Task: estimate the r2SCAN+rVV10 result for aniline on the clean Re(0001) surface (coverage 0.95 per nm², intact).
Answer: deformation energy of the surface 0.14 eV, deformation energy of the adsorbate 1.31 eV, interaction energy of the deformed adsorbate and surface -4.52 eV and nonlocal dispersion term of the adsorption energy -0.89 eV